Computed values

amorphous InGaZnO4 with a low mass density of 5.53 g cm⁻³, H atom (of a hydroxyl; nearest O at 0.982 and 1.74 Å; its O has Ga at 2.09 Å (which has 5 O), In at 2.32 Å (5 O), In at 2.49 Å (6 O)) at interstitial H (charge -1; as a hydroxyl; nearest metals Ga at 2.6 Å, Ga at 2.7 Å, Zn at 2.8 Å, In at 2.9 Å and In at 3.0 Å) by HSE06 on r2SCAN geometries (remark: such values missed their lab check, which had only other elements; a learned potential made the glass; metals trap two of the electrons, and in HSE06 such forms are almost never as stable as charge +1; includes a lasting rearrangement of the glass) => quadrupole coupling C_Q of ²H 0.239 MHz, field-gradient asymmetry η 0.02